First-principles data

r2SCAN gives orthorhombic LaGd$_{2}$Mg$_{3}$Ir$_{2}$Pt [Amm2] a ρλ figure of merit along the worst transport axis of 44.9 ×10⁻¹⁶ Ω m².
r²SCAN+rVV10 gives hexagonal BaCuSb [P-6m2] a ρλ figure of merit along the worst transport axis of 926 ×10⁻¹⁶ Ω m².
r2SCAN gives monoclinic Cu$_{2}$HgSiSe$_{3}$S [Cm] an electric field gradient V$_{zz}$ at Cu of -1.54 ×10²¹ V/m², an asymmetry parameter of the electric field gradient at Cu of 0.37, an unsigned quadrupole coupling constant (QCC) of Cu of 8.20 MHz, a highest NQR transition frequency for Cu of 4.19 MHz, an electric field gradient V$_{zz}$ at Si of -0.59 ×10²¹ V/m² and an asymmetry parameter of the electric field gradient at Si of 0.78.
r²SCAN+U gives monoclinic Cd$_{2}$CoO$_{4}$ [P2$_{1}$/c] a shortest Co–O bond length of 1.86 Å and a shortest Cd–O bond length of 2.28 Å.
r²SCAN+U gives CrP4O12 [P21] a shortest P–O bond length of 1.45 Å and a shortest Cr–O bond length of 1.85 Å.
r²SCAN+rVV10 predicts that monoclinic K$_{2}$CeU$_{2}$S$_{6}$ [C2/m] has a net spin moment of 0.5 Bohr magnetons per atom.
r2SCAN gives hexagonal ScGaAl [P-6m2] a real part of the dielectric constant at a wavelength of 633 nm of 0.59 and an ε″(633 nm) of 22.
r²SCAN+rVV10 predicts that C12H15ClO3 [P-1] has an average partial charge on carbon by Bader partitioning of 0.21 e, an average partial charge on hydrogen by Bader partitioning of 0.09 e, an average partial charge on oxygen by Bader partitioning of -1.19 e and an average partial charge on chlorine by Bader partitioning of -0.32 e.
r2SCAN gives tetragonal FeBON [P4/nmm] a R at λ = 450 nm of 25 %, a R at λ = 550 nm of 27 %, a R at λ = 633 nm of 35 % and a R at λ = 650 nm of 37 %.
r2SCAN gives orthorhombic YRh$_{2}$Al$_{10}$ [Cmcm] an ε″ (interband, 3 eV) of 19 and an ε″ (interband, 5 eV) of 9.1.
r2SCAN predicts that orthorhombic Mg$_{6}$Rh$_{5}$Pd [Cmmm] has an average partial charge on magnesium by Bader partitioning of 1.58 e, an average partial charge on rhodium by Bader partitioning of -1.61 e and an average partial charge on palladium by Bader partitioning of -1.43 e.
r2SCAN predicts that orthorhombic Fe$_{2}$CoPt$_{3}$ [Cmmm] has a Bader volume averaged over Fe sites of 10.0 Å³, a Bader volume averaged over Co sites of 10.2 Å³ and a Bader volume averaged over Pt sites of 17.4 Å³.
r2SCAN predicts that trigonal Sr$_{5}$Ta$_{4}$O$_{15}$ [P-3c1] has an average partial charge on strontium by Bader partitioning of 1.64 e, an average partial charge on tantalum by Bader partitioning of 2.96 e and an average partial charge on oxygen by Bader partitioning of -1.34 e.
r2SCAN gives Hf5S8 [R-3m] an absorption cross section per particle volume (C$_{abs}$/V) for a small sphere immersed in water, 400 to 700 nm of 17 μm²/μm³ and an absorption cross section per particle volume (C$_{abs}$/V) for a small sphere immersed in water, 700 to 1350 nm of 14 μm²/μm³.
r2SCAN gives tetragonal La$_{4}$TaN$_{5}$ [I4] a cell volume per atom of 17 A^3/atom.
r2SCAN gives orthorhombic SrRhPtAl$_{5}$ [Imm2] a L* value of 77, a CIELAB red-green coordinate a* of 7, a CIELAB yellow-blue coordinate b* of 4 and a C* value in CIELAB color space of 8.